## KCNSe [P21/c], (010) surface, 7.5 Å film
HSE06 results
average nearest-neighbor distance: 1.740 Å
distance between the top and bottom atomic planes of the slab: 7.090 Å
minimum atomic pair distance r_min: 1.165 Å

## Nb5W4 [I4/mmm], (100)-oriented surface, 9.7 Å thick film
r2SCAN results
average nearest-neighbor distance: 2.694 Å
distance between the top and bottom atomic planes of the slab: 8.340 Å
minimum atomic pair distance r_min: 2.562 Å

## Hf5N4 [I4/m], (100)-oriented surface, 3.5 Å thick film
r2SCAN results
average nearest-neighbor distance: 2.097 Å
distance between the top and bottom atomic planes of the slab: 2.962 Å
minimum atomic pair distance r_min: 2.058 Å

## titanium monoselenide, (11-20)-oriented slab, t ≈ 8 Å, outermost Se atoms replaced with Te
PBEsol results
average nearest-neighbor distance: 2.521 Å
distance between the outermost atomic planes: 7.707 Å
distance from a substituted site to the nearest host atom in the film: 2.718 Å

## europium [P63/mmc], (0001)-oriented surface, 12.2 Å thick film
PBEsol results
average nearest-neighbor distance: 3.721 Å
distance between the top and bottom atomic planes of the slab: 9.075 Å
minimum atomic pair distance r_min: 3.721 Å

## Be2Y2SiO7 [P-421m], (100) surface, 3.6 Å film
HSE06 results
average nearest-neighbor distance: 1.649 Å
distance between the top and bottom atomic planes of the slab: 2.327 Å
minimum atomic pair distance r_min: 1.513 Å

## Ta2NbO6 [P42/mnm], (001) surface, 13.0 Å film
r2SCAN results
average nearest-neighbor distance: 1.979 Å
distance between the top and bottom atomic planes of the slab: 11.74 Å
minimum atomic pair distance r_min: 1.937 Å

## TaSn2S2Se4 [C2/m], ultrathin sheet, thickness 1 layer
r2SCAN+D3(BJ) results
average nearest-neighbor distance: 2.579 Å
distance between the outermost atomic planes: 3.091 Å
lattice constant a: 3.643 Å
unit-cell parameter b: 19.90 Å